Calculated properties

formula & system & method & result \\
\hline
wet-etch intermediate for aqueous NH$_{3}$-aided hydrolytic cleavage of the Ge-Si bond in GeH$_{2}$(OH)-SiH$_{3}$, a cluster model of SiGe & 3 further explicit waters, etchant at 1 mol/L, direct path with no adduct; at this point: with the bond broken and a new group on the center & B3LYP-D4/C-PCM & Ge-Si distance (bond to the leaving group) 4.516 Å \\
GeH(SiH$_{3}$)$_{2}$-SiH$_{3}$ + ClO⁻ intermediate of aqueous Ge-Si bond oxidation (cluster model of SiGe) & 3 further explicit waters, etchant at 1 mol/L, multistep oxidation; at this point: with the bond whole & B3LYP-D4/C-PCM & Ge-Si distance (bond to the leaving group) 2.424 Å \\
first intermediate in Ge–Si bond rupture by aqueous HF$_{2}$⁻ attack on a Ge(SiH$_{3}$)(OH)$_{2}$–SiH$_{3}$ cluster representing SiGe & 6 further explicit waters, etchant at 1 mol/L, associative path; at this point: adduct & B3LYP-D4/C-PCM & Ge-Si distance (bond to the leaving group) 2.398 Å; Ge-F distance (new bond) 2.288 Å; angle between the new bond and the bond to the leaving group 86 degrees \\
the intermediate in the aqueous oxidation of the Ge-Si bond of Ge(SiH3)3-SiH3 (a cluster model of SiGe) by ClO⁻ & 3 further explicit waters, etchant at 1 mol/L, multistep oxidation; at this point: with the bond whole & B3LYP-D4/C-PCM & Ge-Si distance (bond to the leaving group) 2.405 Å \\
transition state in the aqueous cleavage of the Ge-Si bond of Ge(OH)-Si at a corner of a ten-atom cage cut from silicon and capped with H, as on a (111) face, with Si elsewhere (a cluster model of SiGe) by HF & 3 further explicit waters, etchant at 1 mol/L, direct path with no adduct; at this point: Ge-F forms, Ge-Si breaks and 4 H transfers & B3LYP-D4/C-PCM & Ge-Si distance (bond to the leaving group) 3.915 Å; magnitude of the imaginary frequency 89 cm-1; Ge-F distance (forming bond) 1.817 Å; angle between the forming bond and the bond to the leaving group 147 degrees \\
transition state in the aqueous oxidation of the Ge-Si bond of GeH2(SiH3)-SiH3 (a cluster model of SiGe) by H2O2 & no further explicit waters, etchant at 1 mol/L, one-step oxidation; at this point: Ge-O forms, Si-O forms, Ge-Si breaks and O-O breaks & B3LYP-D4/C-PCM & Ge-Si distance (bond to the leaving group) 2.407 Å; magnitude of the imaginary frequency 118 cm-1; Ge-O distance (forming bond) 2.892 Å; angle between the forming bond and the bond to the leaving group 48 degrees \\
second intermediate in the aqueous oxidation of the Ge-Si bond of Ge(OH)3-SiH3 (a cluster model of SiGe) by H2O2 with NH3 & 3 further explicit waters, etchant at 1 mol/L, its parts already together, multistep oxidation; at this point: with the bond broken and nothing in its place & B3LYP-D4/C-PCM & Ge-Si distance (bond to the leaving group) 4.597 Å \\